{"compound": "m-HfO₂(010) with TiN(001) top and bottom electrodes and 3.7 additional O atoms per nm²", "system": "Hf atom (bonded to 5 O at 1.90 to 2.31 Å; 2.3 Å from the defect's centre; 3.0 Å into the monoclinic HfO2(010) from the electrode's outer plane) at an O vacancy (2.0 Å into the monoclinic HfO2(010) from the electrode's outer plane) in a stack", "method": "LAK ΔSCF on r2SCAN geometries", "remark": "atoms' shifts narrowly missed their lab check; one small model of the interface; a lower structure may be missing; a final state screened by an electron from the metal, up to 1 eV under the poorly screened one; the frozen core made Hf's shifts 21% too large in test molecules", "core-level Hf 4f binding-energy shift (relative to the same atom without the defect) [eV]": -0.11}
{"compound": "zircon-type hafnium(IV) silicate", "system": "vacancy on the O sublattice, charge 0, atom: Hf with 7 O at 2.10 to 2.25 Å, 2.1 Å from the defect", "method": "PBEsol ΔSCF on r2SCAN geometries", "remark": "such values missed their lab check, which had only other elements; the frozen core may make Hf's shifts 10 to 20% too large", "core-level Hf 4f binding-energy shift (relative to the perfect crystal) [eV]": -0.06}